In2ScAl2N5 (R3m) by PBEsol => direction-averaged hole mass mh (harmonic mean) 0.581 m₀